Computed values

CuAsSe (Pbcn) by rev-vdW-DF2 (remark: doubtful: it includes the strain energy of another functional's geometry) -> ΔHf -0.10 eV per atom
TiNbPtSi3 (Amm2, orthorhombic) by r2SCAN -> ΔHf -0.52 eV per atom
InCdTiCl6 (P312, trigonal) by vdW-DF-C09 (remark: doubtful: it includes the strain energy of another functional's geometry) -> ΔHf -1.52 eV per atom
HgSbAs (C2/m, monoclinic) by optB88-vdW (remark: doubtful: it includes the strain energy of another functional's geometry) -> ΔHf 0.01 eV per atom
RbCuMgS2 (Cmme) by HSE06 -> ΔHf -1.15 eV per atom
Li4Ba2SrCaBi4 (C2/m, monoclinic) by SevenNet-0 (machine-learned potential) -> ΔHf -0.85 eV per atom
Ta3Cu2 (I4/mmm, tetragonal) by HSE06 (remark: doubtful: it includes the strain energy of another functional's geometry) -> ΔHf 0.04 eV per atom
SrBiFeTiO6 (R3, rhombohedral) by HSE06 (remark: not the ground state) -> ΔHf -2.33 eV per atom
Zn3Pt2Ga4 (C2/m, monoclinic) by OFR2 (remark: doubtful: it includes the strain energy of another functional's geometry) -> ΔHf -0.29 eV per atom
Hf4ZrRh (P4/mmm, tetragonal) by PBEsol -> ΔHf -0.29 eV per atom
GeZrF6 (Cmme, orthorhombic) by r2SCAN -> ΔHf -3.34 eV per atom
TaN (P6_3mc, hexagonal) by r2SCAN -> ΔHf -0.93 eV per atom [observed: TaN (phase not stated): formation enthalpy -252.4 kJ/mol, or -1.308 eV/atom (298 K)]
NbMoTe4, sheet by LDA (remark: doubtful: it includes the strain energy of another functional's geometry) -> ΔHf -0.27 eV per atom
Cs3Ag3P2 (R-3m, rhombohedral) by r2SCAN -> ΔHf -0.41 eV per atom
YTeF (P6_3/mmc, hexagonal) by r2SCAN -> ΔHf -2.86 eV per atom
Rb4ZrTiAs4 (I222, orthorhombic) by PBEsol -> ΔHf -0.62 eV per atom
GaAlS2 (P-6m2, hexagonal) by SCAN+rVV10 -> ΔHf -0.92 eV per atom
Ag4SiGeS6 (P1, triclinic) by HSE06 (remark: doubtful: it includes the strain energy of another functional's geometry) -> ΔHf -0.38 eV per atom
FeIn5 (I4/mcm, tetragonal) by r2SCAN -> ΔHf 0.09 eV per atom
BaOsGeO6 (P-31m, trigonal) by MACE-MPA-0 (machine-learned potential) -> ΔHf -1.75 eV per atom
HfSnPtTe6 (P3m1, trigonal) by r²SCAN+D3(BJ) -> ΔHf -0.52 eV per atom
C4H20Al4Cl2P2O6 (P-1, triclinic) by LDA (remark: doubtful: it includes the strain energy of another functional's geometry) -> ΔHf -0.90 eV per atom
SrBi2NbO6 (R3, rhombohedral) by SCAN -> ΔHf -2.06 eV per atom
Mg5S3Se2 (Cm) by rSCAN (remark: doubtful: it includes the strain energy of another functional's geometry) -> ΔHf -1.58 eV per atom